First-principles data

Calculations on neutral Zn on the Ge site (Zn_{Ge}) in Ca1 Ge1 Zn1 in P6_3/mmc, #194 (24-atom host supercell) with PBEsol yield a density of states N(E) averaged over approximately EF ± 0.4 eV of 0.294 states/eV per atom.
Calculations on neutral W on the Ru site (W_{Ru}) (site 2 of 2) in Ru6 V1 W1 in P-6m2, #187 (24-atom host supercell) with r2SCAN yield a density of states N(E) averaged over approximately EF ± 0.4 eV of 0.955 states/eV per atom.
Calculations on Co1 Fe7 in I4/mmm, #139 with r2SCAN yield a density of states N(E) averaged over approximately EF ± 0.4 eV of 0.620 states/eV per atom, a spin polarisation of the electronic states near the Fermi level of -54.72 % and a largest local magnetic moment (spin contribution) of 2.812 Bohr magnetons.
With HSE06+D3(BJ), we obtain for a Ca substitutional on Li (Ca_{Li}) in Li1 O8 in P-1, #2 (1/4 substitution) (remark: doubtful: a missing or small moment may come from starting with too little spin, or none) a density of states N(E) averaged over approximately EF ± 0.4 eV of 0.126 states/eV per atom.
Calculations on an Al substitutional on As (Al_{As}) in As2 Ba1 Ru1 Ta1 in I-4m2, #119 (1/10 substitution) with r2SCAN+SOC yield a density of states N(E) averaged over approximately EF ± 0.4 eV of 0.422 states/eV per atom.
Calculations on a neutral missing Rh atom (v_{Rh}) in Mg3 Pt2 Rh1 in P-3m1, #164 (48-atom host supercell) with PBEsol yield a density of states N(E) averaged over approximately EF ± 0.4 eV of 0.257 states/eV per atom.
With SOGGA, we obtain for Mo2 Nb1 Se8 W1 in Cm, #8 a density of states N(E) averaged over approximately EF ± 0.4 eV of 0.339 states/eV per atom.
With HISS, we obtain for Al1 Pt1 Zr1 in P-62c, #190 (remark: doubtful: the average over energy may be far from the value at the Fermi level itself, and can even change the other way) a density of states N(E) averaged over approximately EF ± 0.4 eV of 0.282 states/eV per atom.
Calculations on a Sn substitutional on W (Sn_{W}) in Rh3 W1 in P6_3/mmc, #194 (Sn doping level: 25%) with r2SCAN yield a density of states N(E) averaged over approximately EF ± 0.4 eV of 0.729 states/eV per atom.
Calculations on Au1 Nb7 in P4/mmm, #123 with HSE03 yield a density of states N(E) averaged over approximately EF ± 0.4 eV of 0.751 states/eV per atom.
Calculations on a Cu substitutional on Ag (Cu_{Ag}) in Ag1 Pt1 Rh1 in P4/nmm, #129 (Cu doping level: 12.5%) with vdW-DF3-opt1 yield a density of states N(E) averaged over approximately EF ± 0.4 eV of 0.960 states/eV per atom.
With optPBE-vdW, we obtain for Co2 Rh9 Zn1 in P4/mmm, #123 a density of states N(E) averaged over approximately EF ± 0.4 eV of 1.317 states/eV per atom, a spin polarisation of the electronic states near the Fermi level of -5.71 % and a largest local magnetic moment (spin contribution) of 1.805 Bohr magnetons.
With PBEsol, we obtain for a Ru substitutional on Ta (Ru_{Ta}) in cubic Laves phase TaCo2 (1/8 substitution) a density of states N(E) averaged over approximately EF ± 0.4 eV of 1.407 states/eV per atom, a spin polarisation of the electronic states near the Fermi level of -10.67 %, a total spin magnetic moment of the cell of 4.632 Bohr magnetons and a largest local magnetic moment (spin contribution) of 0.315 Bohr magnetons.
Calculations on a Rh substitutional on Si (Rh_{Si}) (next to 6 Co and 3 Ti) in Co1 Si1 Ti1 in P31m, #157 (1/9 substitution) with r2SCAN yield a density of states N(E) averaged over approximately EF ± 0.4 eV of 0.659 states/eV per atom.
Calculations on a Ge substitutional on In (Ge_{In}) (site 3 of 3) in Ca2 Ga1 In8 in Cmmm, #65 (1/24 substitution) with r2SCAN+D3(BJ)-ATM yield a density of states N(E) averaged over approximately EF ± 0.4 eV of 0.414 states/eV per atom.
Calculations on a Hg substitutional on Al (Hg_{Al}) (11-fold site) in Al3 Cu2 in P-3m1, #164 (1/18 substitution) with LDA yield a density of states N(E) averaged over approximately EF ± 0.4 eV of 0.276 states/eV per atom.
With r2SCAN+SOC, we obtain for a neutral H interstitial in In5GaS8 in I-4 (28-atom cell) a density of states N(E) averaged over approximately EF ± 0.4 eV of 0.217 states/eV per atom.
With PBEsol, we obtain for an In substitutional on Zn (In_{Zn}) in Mg1 O4 Rh1 Zn1 in Imma, #74 (1/4 substitution) a density of states N(E) averaged over approximately EF ± 0.4 eV of 0.539 states/eV per atom, a spin polarisation of the electronic states near the Fermi level of -3.89 %, a total spin magnetic moment of the cell of 0.383 Bohr magnetons and a largest local magnetic moment (spin contribution) of 0.170 Bohr magnetons.
Calculations on a Co substitutional on Ir (Co_{Ir}) (next to 8 Fe and 4 Ni) in Fe4 Ir3 Ni1 in C2/m, #12 (1/12 substitution) with PBEsol (remark: not the ground state) yield a density of states N(E) averaged over approximately EF ± 0.4 eV of 1.247 states/eV per atom, a spin polarisation of the electronic states near the Fermi level of 9.84 %, a total spin magnetic moment of the cell of 37.03 Bohr magnetons and a largest local magnetic moment (spin contribution) of 2.221 Bohr magnetons.
With mTASK, we obtain for Al1 Au1 Cu1 Mn1 in F-43m, #216 a density of states N(E) averaged over approximately EF ± 0.4 eV of 0.292 states/eV per atom, a spin polarisation of the electronic states near the Fermi level of -22.30 % and a largest local magnetic moment (spin contribution) of 4.315 Bohr magnetons.
Calculations on a neutral Hf vacancy in Hf4NbN4 in I4/m (36-atom cell) with r2SCAN yield a density of states N(E) averaged over approximately EF ± 0.4 eV of 0.353 states/eV per atom.
With rev-vdW-DF2, we obtain for YB4 in P4/mbm a density of states N(E) averaged over approximately EF ± 0.4 eV of 0.116 states/eV per atom.
Calculations on C3 Mo1 Ti2 in Pnma, #62 with HSE06 yield a density of states N(E) averaged over approximately EF ± 0.4 eV of 0.263 states/eV per atom.
With PBEsol, we obtain for an In substitutional on Sn (In_{Sn}) in Ru2 Sn1 Zr1 in Fm-3m, #225 (1/8 substitution) a density of states N(E) averaged over approximately EF ± 0.4 eV of 0.303 states/eV per atom.
Calculations on a Br substitutional on Te (Br_{Te}) (next to 1 Pt and 2 Sn) in Pt1 S2 Sn1 Te2 in Pm, #6 (1/8 substitution) with rVV10 yield a density of states N(E) averaged over approximately EF ± 0.4 eV of 0.329 states/eV per atom.
With HSE03, we obtain for a Si substitutional on In (Si_{In}) in In2 O1 Y6 in Fm-3m, #225 (1/8 substitution) a density of states N(E) averaged over approximately EF ± 0.4 eV of 0.827 states/eV per atom.
Calculations on a Cl substitutional on C (Cl_{C}) (site 2 of 2) in C6 Hf1 Nb2 Ti3 in C2/m, #12 (1/18 substitution) with PBEsol yield a density of states N(E) averaged over approximately EF ± 0.4 eV of 0.283 states/eV per atom.
Calculations on an As substitutional on Bi (As_{Bi}) (next to 8 Bi and 4 Ca) in Bi6 Ca1 La1 in P4/mmm, #123 (1/24 substitution) with TM yield a density of states N(E) averaged over approximately EF ± 0.4 eV of 0.555 states/eV per atom.
Calculations on an Y substitutional on Hf (Y_{Hf}) (6-fold site) in Hf3 Si2 in P4/mbm, #127 (1/18 substitution) with vdW-DF-cx yield a density of states N(E) averaged over approximately EF ± 0.4 eV of 0.686 states/eV per atom.
With PBEsol, we obtain for neutral Au on the Mg site (Au_{Mg}) in Au1 Ba1 Mg1 in P-6m2, #187 (24-atom host supercell) a density of states N(E) averaged over approximately EF ± 0.4 eV of 0.684 states/eV per atom.
With PBEsol, we obtain for a neutral missing Ni atom (v_{Ni}) in Co1 Fe2 Ni1 in P-6m2, #187 (36-atom host supercell) a density of states N(E) averaged over approximately EF ± 0.4 eV of 1.574 states/eV per atom, a spin polarisation of the electronic states near the Fermi level of -5.30 %, a total spin magnetic moment of the cell of 56.82 Bohr magnetons and a largest local magnetic moment (spin contribution) of 2.201 Bohr magnetons.
Calculations on Mg substituting for Zn in BaZn3P3 in Pm-3n (1 in 12) with BEEF-vdW yield a density of states N(E) averaged over approximately EF ± 0.4 eV of 0.193 states/eV per atom.